According to DFT (PBE), Sn6CO [P312] has a volume of 23 A^3/atom.